First-principles data

At the HSE06 level, the O$_{i}$-H$_{i}$ associate in diamond cubic silicon (charge 0, spin 1/2, about Cs symmetry, nucleus: Si with 4 Si at 2.34 to 2.36 Å, 5.67 Å from the atom with the most spin) (remark: this charge is never the stable one; probably depends on the cell's size) shows a net spin on the atom (in its Voronoi cell) of 0.006 electrons, a net s spin on the atom (in its PAW sphere) of 0.003 electrons and a net p spin on the atom (in its PAW sphere) of 0.001 electrons.
At the rev-vdW-DF2 level, solid Hf(C14H24N)(C7H7) (C14H24N has SMILES Cc1c(C(C)(C)C)[n-]c(C(C)(C)C)c1C, C7H7 has SMILES C1=CC=C[CH-]C=C1) (molecular crystal, space group P212121, 4 formula units per primitive cell, hypothetical packing copied from the Zr analogue) shows a mean Hf-N bond length of 2.303 Å, a mean Hf-C bond length of 2.376 Å, a shortest intermolecular H-H contact of 2.22 Å, a shortest intermolecular C-H contact of 2.82 Å and a shortest intermolecular C-C contact of 3.49 Å.
At the LDA level, tetragonal (P42/nmc) HfO2 with Y on 12.5% of the cation sites and compensating vacancies on 3.12% of the O sites (clamped to the polar phase's (001) plane at 0% biaxial strain, in its own lowest orientation, one quasi-random Hf28Y4O62 cell) (remark: not checked against measurements; the tetragonal cell is distorted, and is tetragonal only on average) shows a shortest edge of the pseudocubic cell of 5.016 Å, a middle edge of the pseudocubic cell of 5.042 Å and a longest edge of the pseudocubic cell of 5.188 Å.
According to DD-r2SCAN, the point defect V$_{Ga}$ in InGaZnO$_{4}$ (IGZO) (space group P2/m) (with its cations ordered, net spin 1 μB at charge 0 and 0 μB at charge -1) (remark: one charge is never the lowest (negative U); the same atoms are lower as another defect; such values missed their lab check) has a relaxation energy (charge 0, from the geometry of charge -1) of 1.50 eV, a Huang Rhys factor (charge 0, from the geometry of charge -1) of 49, an effective phonon energy (charge 0, along the 0/-1 configuration coordinate) of 27 meV, a relaxation energy (charge -1, from the geometry of charge 0) of 1.62 eV, a Huang Rhys factor (charge -1, from the geometry of charge 0) of 54 and an effective phonon energy (charge -1, along the 0/-1 configuration coordinate) of 27 meV.
According to r2SCAN+rVV10 on rescaled PBEsol geometries, the step running along the [1-11] direction on the (110) facet of RuAl (ruthenium aluminide) (space group Pm-3m) (unreconstructed, one layer high, from the vicinal (3 2 -1) surface with terraces 6.1 Å wide) (remark: run without spin, though a magnetic state lies lower; such dipoles came out smaller than the few measured ones) has a step dipole moment per period (positive if it lowers the work function) of 0.095 D.
According to rev-vdW-DF2 on r2SCAN+rVV10 geometries, the reaction Si-N + NH3 → Si-NH2 + H-N of one molecule with one Si-N bond in SiN:H (amorphous, H content 20 at.%, model Si$_{44}$N$_{62}$H$_{26}$) (at one 1.79 Å bond picked for a low transition state and for a low product, with the attacked Si bonded to 1 H and 3 N, and the leaving N to 1 H and 2 Si at angles of 109° and 136° to the bond) (remark: not checked against measurements; the glass is a bond-switching model; includes a lasting rearrangement of the glass) has an energy of the molecule beside the bond before it reacts (relative to the free gas and the empty glass) of -0.42 eV.
According to RPBE ΔSCF on r2SCAN+rVV10 geometries, a surface Mo atom (bonded to H and 10 Mo, and to As of the adsorbate; level with the adsorbate-free surface's top heavy atom) beside reacted AsH3 (split into As (on Mo) and 3 × H (on Mo)) on adsorbate-free Mo (110) facet (coverage 0.89 per nm²) (remark: its lab check passed, but had no case like this; other products may be lower) has a core-level Mo 3d5/2 binding energy (from the Fermi level, calibrated to one measured line) of 227.81 eV and a core-level Mo 3d5/2 binding-energy shift (relative to the substrate's own line) of -0.09 eV.
At the LDA level, Ce-doped polar orthorhombic ZrO$_{2}$ (Pca2₁) with Ce on 6.25% of cation sites ((111) film at -1% biaxial strain, one quasi-random Zr30Ce2O64 cell, uniform polarization reversal with the polar and spacer layers swapping roles) (remark: the same calculation in r2SCAN+rVV10 missed its lab check; real films switch at far lower fields) shows an intrinsic coercive field from the path's steepest slope (forward) of 7.7 MV/cm and an intrinsic coercive field from the path's steepest slope (backward) of 7.6 MV/cm.
At the ωB97M-V/C-PCM//B3LYP-D4 level, the aqueous cleavage of the Si-O bond of Si(CH2NH2)(OH)2-OSiH3 (a cluster model of a low-k film or a silane's monolayer) by water (helped by H3PO4) (3 further explicit waters, etchant at 1 mol/L, associative path) (remark: this method missed its lab check) shows a Gibbs energy of the reactant complex relative to the separated reactants (25 °C) of -63.3 kJ/mol, a Gibbs energy of the first transition state relative to the separated reactants (Si-O forms, 25 °C) of -25.9 kJ/mol, a Gibbs energy of the first intermediate relative to the separated reactants (adduct, 25 °C) of -26.1 kJ/mol, a Gibbs energy of the second transition state relative to the separated reactants (H transfer, 25 °C) of -11.4 kJ/mol, a Gibbs energy of the second intermediate relative to the separated reactants (adduct, 25 °C) of -21.6 kJ/mol and a Gibbs energy of the third transition state relative to the separated reactants (Si-O breaks and H transfer, 25 °C) of -15.4 kJ/mol.
At the B2GP-PLYP-D3(BJ)//ωB97X-D3(BJ) level, the gas-phase ion-pair formation e⁻ + SnF4(NHMe2) → SnF4⁻ + HNMe2⁺ + e⁻ (remark: not checked against measurements) shows a thermochemical threshold energy at 0 K of 7.20 eV.
According to HSE06 on r2SCAN geometries, interstitial Li at the extrinsic stacking fault on (111) in SiC (space group F-43m) (charge +1) (remark: not checked against measurements) has a segregation energy (on the lowest site in or beside the fault, negative if bound, from the side of the polar fault on which the guest's energy is lower) of 0.124 eV.
According to r2SCAN+rVV10, the etch step CH3F(g) → CH3 (on 1 O) + F (on 1 Ti) (CH3F breaking its C-F bond) on bare tetragonal SrTiO3(001), TiO2-ended (1.21 nm² cell) (remark: not checked against measurements) has an activation barrier (from the adsorbed state) of 1.73 eV, a transition-state energy (relative to the separated reactants) of 1.03 eV and a reverse barrier of 2.85 eV.
According to r2SCAN, magnesium-doped GaAs (F-43m) with a dopant concentration of 8.1×10²⁰ atoms/cm³ (3.7% of the gallium replaced) (periodic array of neutral dopants, at the undoped r2SCAN lattice, site symmetry -43m) (remark: not checked against measurements) has a mean nearest-neighbor distance of Mg of 2.525 Å, a displacement of Mg from the lattice site of 0.00 Å and a mean nearest-neighbor distance of the replaced atom in the undoped host of 2.454 Å.
According to r2SCAN-D4//ωB97X-D3(BJ), the gas-phase ion-pair formation e⁻ + W(CO)5(NCMe) → W(CO)4(NCMe)⁻ + CO⁺ + e⁻ (NCMe: acetonitrile) (remark: not checked against measurements) has a thermochemical threshold energy at 0 K of 14.29 eV.
At the ωB97M-V//ωB97X-D3(BJ) level, gaseous BMe2(SiCl3) (name: dimethyl(trichlorosilyl)borane) shows a Cl 3p share of the orbital emptied by vertical ionization of 34 %, a B 2p share of the orbital emptied by vertical ionization of 24 %, a C 2p share of the orbital emptied by vertical ionization of 14 %, a Si 3p share of the orbital emptied by vertical ionization of 10 %, a H 1s share of the orbital emptied by vertical ionization of 8 % and a Si 3s share of the orbital emptied by vertical ionization of 4 %.
According to r2SCAN + Boltzmann transport with a constant mean free path, TaCoB2 (space group Pnma) (r2SCAN structure, axes b < a < c) (remark: not checked against measurements) has a transverse orbital magnetoresistance Δρ/ρ (averaged over three axes, with field times mean free path at 100 T nm) of 2.9 %, a transverse orbital magnetoresistance Δρ/ρ (averaged over three axes, with field times mean free path at 1000 T nm) of 87 %, a longitudinal orbital magnetoresistance Δρ/ρ (averaged over three axes, with field times mean free path at 100 T nm) of 0.91 % and a longitudinal orbital magnetoresistance Δρ/ρ (averaged over three axes, with field times mean free path at 1000 T nm) of 16 %.
At the r2SCAN-D4/SMD//B3LYP-D4 level, the H$_{2}$PO$_{4}$⁻-assisted Si–O hydrolysis step in the aqueous etching of SiO$_{2}$ (modeled by the Si(OH)$_{3}$-OSi(OH)$_{3}$ cluster) (3 further explicit waters, etchant at 1 mol/L, associative path) (remark: this method missed its lab check) shows a Gibbs energy barrier at 25 °C (largest rise from the reactants or any minimum reached first) of 68.8 kJ/mol and a log10 of the Eyring rate per bond in s⁻¹ (25 °C, 1 mol/L of etchant) of 0.7.
At the r2SCAN+rVV10//rev-vdW-DF2 level, the reaction Ti(CH3CH(CH3)O)4* → Ti(CH3CH(CH3)O)3(CH3C(CH3)O)* + H* on Al-terminated Al3Ti(110) (remark: the same calculation in rev-vdW-DF2 missed its lab check) shows an activation barrier from the adsorbed reactant of 1.77 eV and an energy of the transition state relative to the gas-phase reactant of -1.71 eV.
At the optB88-vdW on rev-vdW-DF2 geometries level, an ordered monolayer of the thiol C12H10S (R-SH → RS* + H*, R = biphenyl-4-yl, H* on a surface anion) on (-111) face of bare monoclinic HfO$_{2}$ (4.58 molecules per nm², 2 per cell) (remark: not checked against measurements; protons moved, so the layer isn't quite the equation's product) shows a reaction energy per molecule (from the uncoated surface and the gas, negative if favourable) of -1.89 eV.
According to rev-vdW-DF2, the band of the skeletal bend at Mo bonded to Cl, Ge and two O (one mode per cell) at the reacting site after the step Ge-H* + MoO2Cl2 → Ge-MoO2Cl* + HCl on 2×1-reconstructed (100) face of germanium with one hydrogen atom chemisorbed on every dimer atom (1.3 nm² cell) (remark: the product may have lower forms) has a harmonic wavenumber of 313 cm-1.
At the r2SCAN level, an O atom (bonded to 1 In, 2 Ga and 1 Zn at 1.82 to 2.29 Å) in amorphous InGaZnO_x (In/Ga/Zn molar ratio 2/3/1) (defect-free, quenched sample 2) (remark: such values missed their lab check; a learned potential made the glass) shows a quadrupole coupling C_Q of ¹⁷O of -3.66 MHz and a field-gradient asymmetry η of 0.76.
At the r2SCAN level, heavily Ga-doped Si$_{3}$Ge (P-4m2) with 6.25% substitution on the Ge sublattice (7.5×10²⁰ cm⁻³) (ordered alloy, periodic array of neutral dopants, at the undoped r2SCAN lattice, no spin-orbit coupling) (remark: not checked against measurements) shows a Fermi level below the valence band edge (undoped host with as many holes in rigid bands) of 0.285 eV and a density of states at the Fermi level (undoped host with as many holes in rigid bands) of 4.4e+21 per eV per cm³.
At the r2SCAN level, NiAl (CsCl prototype), Σ3 (112)[1-10] symmetric tilt grain boundary, Ta on Al site (one solute atom per 0.80 nm²) (remark: not checked against measurements) shows a Rice-Wang change in the work of separation per solute atom (negative if embrittling) (solute at its most stable site on either fracture surface) of -0.32 eV, a change in the work of separation per area (solute at its most stable site on either fracture surface) of -0.06 J/m² and a free-surface segregation energy from a substitutional site in bulk NiAl (negative if bound) (solute at its most stable site on either fracture surface) of -0.39 eV.
According to B2GP-PLYP-D3(BJ)//ωB97X-D3(BJ), the gas-phase ion-pair formation e⁻ + MoCl4(PMe3) → MoCl4⁻ + PMe3⁺ + e⁻ (remark: not checked against measurements) has a thermochemical threshold energy at 0 K of 6.62 eV.